Ca<sub>2</sub>InGaTe<sub>5</sub> [Cmc2<sub>1</sub>] by r²SCAN+rVV10 => density ρ 5.42 g/cm³
Hf3Zr3FeSn2 [P-62m] by r2SCAN => density ρ 9.60 g/cm³
cubic lead scandium tantalate [Fm-3m] by r2SCAN => density ρ 9.09 g/cm³
MnZrF6·5H2O [C2] by r²SCAN+U+rVV10 => density ρ 2.74 g/cm³
VAl<sub>14</sub> [P4<sub>2</sub>/mnm] by r2SCAN => density ρ 2.99 g/cm³
Ba<sub>2</sub>MgZnAs<sub>4</sub> [I-4m2] by r²SCAN+rVV10 => density ρ 5.41 g/cm³
BaAu<sub>3</sub>In<sub>2</sub> [Cmcm] by r2SCAN => density ρ 10.5 g/cm³
C4H12N2O13Si6 [C2/c] by r²SCAN+rVV10 => density ρ 2.12 g/cm³
La<sub>2</sub>Pd<sub>4</sub>Sn<sub>3</sub>Bi [P-4m2] by r2SCAN => density ρ 9.01 g/cm³
half-Heusler UNiSn by r2SCAN => density ρ 10.5 g/cm³
NaCuTe [P4/nmm] by r2SCAN => density ρ 5.26 g/cm³
Sr<sub>2</sub>Ag<sub>3</sub>GaSn<sub>4</sub> [P-4m2] by r2SCAN => density ρ 6.84 g/cm³
SrLaRh2O6 [Pmn21] by r2SCAN => density ρ 7.12 g/cm³
SrGeP [P4/nmm] by r²SCAN+rVV10 => density ρ 4.08 g/cm³
LaRu<sub>2</sub>Ga<sub>2</sub> [I4/mmm] by r2SCAN => density ρ 8.48 g/cm³
SrAgBiF<sub>6</sub> [P4<sub>2</sub>nm] by r2SCAN => density ρ 5.16 g/cm³